DFT results

We ran LAK on r²SCAN geometries on an O atom (bonded to 1 Ga and 3 Zn; to 1 Ga and 2 Zn without the defect; 3.71 Å from the defect) at an O vacancy holding one H (charge -1; as H on metal; the missing O was bonded to 1 Ga and 2 Zn; nearest metals Ga at 1.6 Å, Zn at 2.4 Å, Zn at 2.8 Å, Zn at 3.3 Å and Ga at 3.3 Å) in a-InGaZnO4 at a low density of 5.53 g/cm³ (remark: such values missed their lab check; a learned potential made the glass; metals trap two of the electrons, and in HSE06 such forms are almost never as stable as charge +1) and found that its quadrupole coupling C_Q of ¹⁷O is 3.53 MHz.
When substitutional Se solute on the S site at the (0001) deformation fault (I2) in CdS (space group P63mc) (net charge 0 e) is calculated with r²SCAN (remark: not checked against measurements), the segregation energy (on the site nearest the fault plane, negative if bound) is -0.009 eV and the change in the fault energy per 1% of sites (estimated for a dilute random solution) is -0.1 mJ/m².
We ran rev-vdW-DF2 on SiH2OC(CH3)(CHC(CH3)(O))(ads) → SiHOC(CH3)(CHC(CH3)(O))(ads) + H(ads) on Mo(321) (remark: not checked against measurements) and found that its reaction energy (each species adsorbed separately) is -0.42 eV.
When gaseous Mo(NH2)3 (name: triamidomolybdenum) is calculated with ωB97X-D3(BJ), the Hirshfeld charge on the Mo atom is 0.62 e, the Hirshfeld charge on each amido ligand is -0.21 e, the Hirshfeld spin population on the Mo atom is 2.77 and the Hirshfeld spin population on each amido ligand is 0.08.
We ran r²SCAN+rVV10 on rock salt Al0.75Sc0.25N with Mg on 4.17% of the cation sites and O on 4.17% of the anion sites (stress-free, one quasi-random Al34Sc12Mg2N46O2 cell) and found that its effective coordination number of Al is 5.8, its mean bond length of Al is 2.055 Å, its effective coordination number of Sc is 5.9, its mean bond length of Sc is 2.151 Å, its effective coordination number of Mg is 5.9 and its mean bond length of Mg is 2.122 Å.
We ran r²SCAN+rVV10 on the reaction H2S(g) → S(surface) + H2(g) on Cu(111) + 9.1 S/nm² (adsorbed on the bare surface) (surface unit cell of 0.66 nm²) (remark: this method missed its lab check; a rebuilt layer, which a real surface needn't reach) and found that its mean reaction energy (from zero up to this coverage) is -1.04 eV.
When the band of the antisymmetric Ge-H stretch of GeH3 bonded to Ge (one mode per cell) at the reacting site before the step GeH3* → GeH* + H2(g) (at two bonded surface atoms (Ge-GeH3 and Ge-H)) on H-terminated Si(110) (apart from the reaction site) (1.3 nm² supercell) is calculated with PBEsol (remark: not checked against measurements), the infrared intensity (per cell, field normal to the surface) is 0.2 km/mol.
When a Ga atom (neighbours O at 1.80, 1.85 and 1.87 Å; H at 1.61 Å; nearest metal In at 3.02 Å; 1.61 Å from the defect) at an O vacancy holding two H (charge 0; as two H on metals; the missing O was bonded to 1 In and 2 Ga; nearest metals Ga at 1.8 Å, In at 2.2 Å, Ga at 2.5 Å, Ga at 2.9 Å and Ga at 3.5 Å) in amorphous InGaO_x (In/Ga = 3/1) is calculated with HSE06 on r²SCAN geometries (remark: such values missed their lab check; a learned potential made the glass), the quadrupole coupling C_Q of ⁷¹Ga is 14.2 MHz and the field-gradient asymmetry η is 0.69.
We ran PBEsol on Rh incorporated on the Ti sublattice in rock salt TiC (remark: not checked against measurements) and found that its change in formation energy at a hydrostatic volume change of -1.5% is -12 meV, its change in formation energy at a hydrostatic volume change of +1.5% is 13 meV, its change in formation energy at -2% biaxial strain in the (001) plane is -29 meV, its change in formation energy at +2% biaxial strain in the (001) plane is 28 meV, its change in formation energy at -1% strain under uniaxial stress along [100] is -5 meV and its change in formation energy at +1% strain under uniaxial stress along [100] is 5 meV.
When wz-AlN with a cation-site Gd concentration of 33.3% ((0001)-oriented film at +1% epitaxial strain, biaxial, one Al32Gd16N48 special quasirandom structure, uniform switching through the hexagonal layered (h-BN-type) phase) is calculated with r²SCAN+rVV10, the spontaneous polarization (half the charge switched along c) is 103.0 μC/cm², the mean travel of the anions relative to the cations is 1.099 Å and the effective charge of an anion over its travel is -3.01 e.
We ran PBEsol on r²SCAN+rVV10 geometries on a freestanding (001)-oriented HfO2 thin film 4 cation layers thick, cut from the ferroelectric orthorhombic Pca2_1 phase (pristine surfaces, polar along [001], lateral lattice parameters relaxed, initial cell areas, faces identified by the initial polarization) (remark: not checked against measurements) and found that its energy of the crystal that it was cut from relative to the bulk monoclinic (P21/c) phase is 60.0 meV per cation.
We ran PBE0-D3(BJ)//ωB97X-D3(BJ) on the gas-phase dissociative ionization e⁻ + Ru(EtCp)Me(CO)2 → Ru(EtCp)Me(CO) + CO⁺ + 2 e⁻ (remark: not checked against measurements) and found that its thermochemical threshold energy at 0 K is 16.21 eV.
When the reaction Al(CH3CH(CH2)CH3)I* → Al(CH3CH(CH2)CH3)* + I* on Al-terminated θ-CuAl2(001) is calculated with rev-vdW-DF2 (remark: this method missed its lab check), the activation barrier from the adsorbed reactant is 0.28 eV.
When the gas-phase reaction Ti(OMe)4 → Ti(OMe)3 + OMe is calculated with ωB97M(2)//PBE0-D3(BJ) (remark: not checked against measurements), the bond dissociation enthalpy at 298 K is 390.0 kJ/mol.
When the elementary step SiH2* + * → SiH* + H* on TaSi2(10-12) with Si termination is calculated with rev-vdW-DF2 (remark: not checked against measurements), the reaction energy (each species adsorbed separately) is -0.23 eV.
We ran LAK on r²SCAN geometries on an In atom (neighbours O at 2.05, 2.09, 2.17, 2.22 and 2.23 Å; nearest metal Ga at 3.08 Å; 4.29 Å from the defect) at an O vacancy (charge +1; the missing O was bonded to 2 Ga and 1 Zn; nearest metals Ga at 1.8 Å, Ga at 1.8 Å, Zn at 2.7 Å, Ga at 3.5 Å and Zn at 3.5 Å) in amorphous In-Ga-Zn oxide (In:Ga:Zn = 2:3:1) (remark: not checked against measurements; a learned potential made the glass; the isotropic part lacks core polarization; this form is never the stable one in HSE06) and found that its isotropic ¹¹⁵In hyperfine coupling is -38.8 MHz, its principal ¹¹⁵In hyperfine value (smallest in size) is -37.8 MHz, its principal ¹¹⁵In hyperfine value (middle in size) is -38.4 MHz and its principal ¹¹⁵In hyperfine value (largest in size) is -40.0 MHz.
When a C atom (bonded to 3 H and C) of intact adsorbed BuSH on bare TiN(100) (coverage 0.86 per nm²) is calculated with r²SCAN ΔSCF on r²SCAN+rVV10 geometries (remark: not checked against measurements), the initial-state part of the C 1s shift (relative to C bonded to 3 H and C in gaseous BuSH, after adding the adsorbate-free surface's work function) is 0.34 eV.
We ran r²SCAN-D4//PBE0-D3(BJ) on the gas-phase reaction Se(tBu)Cl → SeCl + tBu and found that its bond dissociation enthalpy at 298 K is 224.5 kJ/mol.
We ran r²SCAN+rVV10 on cation-deficient wurtzite Al0.67Sc0.33N with 4.17% of cation sites vacant to compensate O on 12.5% of anion sites (fully relaxed, one Al30Sc16N42O6 SQS, uniform switching through the layered hexagonal (P6_3/mmc) structure) and found that its spontaneous polarization (half the charge switched along c) is 100.8 μC/cm², its mean travel of the anions relative to the cations is 1.008 Å and its effective charge of an anion over its travel is -2.87 e.
When electron-impact ion-pair formation from gas-phase SbF4 giving SbF3⁺ and F⁻ is calculated with r²SCAN-D4//ωB97X-D3(BJ) (remark: not checked against measurements), the thermochemical threshold energy at 0 K is 10.40 eV.
When a free-standing (100) film of 6 cation layers cut from polar orthorhombic (Pca21) ZrO2 (polar axis c, with 2 H2O taken up on each face per 26 Å² cell) is calculated with one-shot HSE06 on r²SCAN+rVV10 orbitals and geometries (remark: the same calculation in r2SCAN+rVV10 missed its lab check), the surface energy (mean of both faces, relative to the crystal and free H2O at 0 K) is 0.0 J/m² and the energy change from the bare film (per H2O taken up, negative if favorable) is -1.109 eV.
We ran r²SCAN+rVV10 on N on Se's site in GeAsSe (space group Pnna) and found that its Bader charge of the N atom (defect charge +1) is -1.22 e, its Bader charge of the N atom (defect charge 0) is -1.14 e and its Bader charge of the N atom (defect charge -1) is -1.39 e.
We ran r²SCAN+rVV10 on the reaction MoCl5 → MoCl4* + Cl* on Cu2O(100) with 5.6×10¹⁴ cm⁻² bridging OH (copper native oxide model) (1.43 nm² surface unit cell) (remark: this method missed its lab check on barriers; a lower path may exist; a spin crossing wasn't calculated) and found that its transition-state energy (relative to the separated reactants) is -2.23 eV.
We ran r²SCAN+rVV10 on the reaction O-H* + Si(nPr)(OMe)3 → O-Si(nPr)(OMe)2* + MeOH (Si(nPr)(OMe)3 = trimethoxy(propyl)silane) on methylated a-SiO2 slab modeling SiOCH, bearing 2.8 Si-CH3 groups and 1.4 OH groups per nm² (1.45 nm² surface unit cell) (remark: one patch of a glass that a learned potential made; the slab may have a lower form) and found that its length of the new Si-O bond in the product is 1.64 Å.
We ran ωB97M-V//ωB97X-D3(BJ) on the gas-phase dissociative electron attachment e⁻ + MoO2(acac) → MoO2 + acac⁻ (acac: acetylacetonato) (remark: not checked against measurements) and found that its thermochemical threshold energy at 0 K is 2.51 eV.
We ran LAK on Ca2Pd2Ga (space group C2/c) (relaxed using the r2SCAN functional, b the shortest axis and a the longest) and found that its product ρλ of resistivity and mean free path (constant mean free path, from the conductivity's mean over directions) is 34.4 ×10⁻¹⁶ Ω m².
We ran r²SCAN+rVV10 on wz-GaN with a cation-site In concentration of 33.3% (zero stress, single Ga32In16N48 SQS, monodomain state) and found that its clamped-ion piezoelectric constant e33 is -0.85 C/m², its internal-strain part of the piezoelectric constant e33 is 1.83 C/m² and its clamped-ion elastic constant C33 is 404 GPa.
We ran DD-r²SCAN on a vacancy of Al in α-Al2O3 (space group R-3c) (in its lowest form at each charge) (remark: not checked against measurements) and found that its relaxation volume (charge -1, Fermi level at the valence band top) is 4.6 Å³ and its relaxation volume (charge -1, Fermi level at the conduction band bottom) is -3.4 Å³.
When a free-standing (110) slab, 0.8 nm thick, of CoAl (space group Pm-3m) (4-atomic-layer slab, ordered N adsorption on the top side at a coverage of 8.9 × 10¹⁴ atoms/cm²) is calculated with r²SCAN on rescaled PBEsol geometries (remark: not checked against measurements), the adsorption energy per N atom (against ½ N2, negative if bound, without zero-point energy) is 0.22 eV.
We ran PBE0-D3(BJ)//ωB97X-D3(BJ) on the loss of SH from Ge(SH)4 to give Ge(SH)3 in the gas phase (remark: not checked against measurements) and found that its bond dissociation energy at 0 K is 3.02 eV.
We ran r²SCAN+rVV10 on the tetragonal (P42/nmc) phase of ZrO2 with cation-site Ta on 6.25% of cation sites and anion-site N on 3.12% of anion sites (stress-free, Zr30Ta2O62N2 SQS supercell, one configuration) (remark: not checked against measurements) and found that its Hill bulk modulus is 165 GPa and its Hill shear modulus is 62 GPa.
We ran PBE0-D3(BJ)//ωB97X-D3(BJ) on gaseous FeO2 (name: iron dioxide) (remark: the double hybrid and the other functionals disagree; a ground state's spin is unsure) and found that its vertical ionization energy is 10.72 eV.